First-principles data

AgPSe [Pnma], (100) surface, t_film = 12.3 Å by LDA -> N(E) within ~0.2 eV of EF 0.153 states/eV per atom
copper germanide (Cu₃Ge) [P6₃/mmc], (10-11) surface, t_film = 12.2 Å by r²SCAN -> N(E) within ~0.2 eV of EF 0.297 states/eV per atom
niobium rhenium sulfide (NbReS₄) [P-1], 2D form, 1-layer-thick film by LDA -> N(E) within ~0.2 eV of EF 0.339 states/eV per atom
Pd₄Cu₅ intermetallic [I4/mmm], (110) surface, t_film = 17.0 Å by HSE06 -> N(E) within ~0.2 eV of EF 0.240 states/eV per atom